A Cl atom (bonded to Si of the surface; Cl-surface Si 2.05 Å) of the adsorbed product of the step HfCl3* → HfCl2* + Cl* (earlier: HfCl4 dissociates at its bond to Cl) on bare (0001) face of beta-Si3N4 (surface concentration Γ = 0.67 nm⁻²) was studied in r2SCAN on r2SCAN+rVV10 geometries (remark: the surface is metastable, as it has a lower form; the product may have lower forms), where its Bader atomic charge q(Cl) in the electronic ground state equals -0.76 e, its q_Bader(Cl) with the core hole (hole charge included) equals 0.02 e and its extra electrons in the adsorbate's Bader volumes with the core hole relative to the ground state (overestimate of charge transfer) equals 0.19.

Within r2SCAN on r2SCAN+rVV10 geometries, a Cl atom (in BCl2; bonded to B; one of 2 alike) of reacted BCl3 (split into CH3BCl2 (with CH3 from the slab, with no bond to the surface) and Cl (on Si)) on non-crystalline SiO2 carrying 4.1 Si-CH3 terminations per nm² of surface (surface concentration Γ = 0.69 nm⁻²) (remark: one small patch, and a learned potential made the glass; other products may be lower) is found to have a Bader atomic charge q(Cl) in the electronic ground state of -0.71 e, a q_Bader(Cl) with the core hole (hole charge included) of 0.06 e, an extra electrons in the adsorbate's Bader volumes with the core hole relative to the ground state (overestimate of charge transfer) of 0.21 and a spread of initial-state Cl 2p3/2 binding-energy shifts over like sites (maximum minus minimum) of 0.05 eV.

Within r2SCAN on r2SCAN+rVV10 geometries, a Cl atom (bonded to 3 Mo of the surface) of adsorbed atomic Cl on clean Mo(110) surface (surface concentration Γ = 0.89 nm⁻²) is found to have a Bader atomic charge q(Cl) in the electronic ground state of -0.64 e, a q_Bader(Cl) with the core hole (hole charge included) of -0.12 e and an extra electrons in the adsorbate's Bader volumes with the core hole relative to the ground state (overestimate of charge transfer) of 0.48.

Within r2SCAN on r2SCAN+rVV10 geometries, a Cl atom (bonded to Mo) of intact adsorbed MoCl5 on bare Ir(111) (coverage 0.98 per nm²) (remark: may be in another magnetic state; a charge-transfer final state, so the main line may lie higher) is found to have a q_Bader(Cl) with the core hole (hole charge included) of 0.04 e and an extra electrons in the adsorbate's Bader volumes with the core hole relative to the ground state (overestimate of charge transfer) of 0.90.

A Cl atom (bonded to Si and Co of the surface; one of 2 alike) of reacted Cl2 (split into 2 × Cl (on Co and Si)) on pristine CoSi2(111) terminated by a complete Si–Co–Si triple layer (surface concentration Γ = 0.91 nm⁻²) was studied in r2SCAN on r2SCAN+rVV10 geometries (remark: other products may be lower), where its Bader atomic charge q(Cl) in the electronic ground state equals -0.66 e, its q_Bader(Cl) with the core hole (hole charge included) equals -0.09 e, its extra electrons in the adsorbate's Bader volumes with the core hole relative to the ground state (overestimate of charge transfer) equals 0.45 and its spread of initial-state Cl 2p3/2 binding-energy shifts over like sites (maximum minus minimum) equals 0.05 eV.

Within r2SCAN on r2SCAN+rVV10 geometries, a Cl atom (bonded to Hf of the surface) of reacted Si2Cl6 (split into Cl4Si2 (on Hf and O) and 2 × Cl (on Hf)) on bare monoclinic HfO2(-111) (coverage 0.76 per nm²) (remark: other products may be lower) is found to have a Bader atomic charge q(Cl) in the electronic ground state of -0.71 e, a q_Bader(Cl) with the core hole (hole charge included) of 0.04 e and an extra electrons in the adsorbate's Bader volumes with the core hole relative to the ground state (overestimate of charge transfer) of 0.21.